Simulation summary

We ran PW91 on ordered Hf$_{0.5}$Ti$_{0.5}$TaSi$_2$ (Pmmm) and found that its density of states within about 0.2 eV of the Fermi level is 0.482 states/eV per atom.